Computed values

| compound | system | method | remark | vacancy migration barrier via a neighboring Hf atom [eV] |
|---|---|---|---|---|
| a vacancy of Hf in amorphous Hf41Si11N48 | mean over sites | RPBE on r2SCAN geometries | not checked against measurements; a learned potential made the glass; sites were chosen for an easy hop of the host's atom | 1.65 |